Simulation summary

| compound | symmetry | experimental value | functional | formation energy per atom [eV atom⁻¹] |
|---|---|---|---|---|
| Ca₂MgSi₂O₇ | P4̄2₁m | formation enthalpy = -3875.2 kJ/mol, or -3.347 eV/atom (298 K) | r²SCAN | -3.22 |